Calculated properties

With r2SCAN with semicore states, we obtain for a Zn atom (bonded to 3 O at 1.85 to 1.91 Å) in a-InGaZnO4 at a low density of 5.24 g/cm³ (quenched structure 3, no defects) (remark: such values missed their lab check; a learned potential made the glass) a ⁶⁷Zn quadrupolar coupling constant C_Q of 55.1 MHz.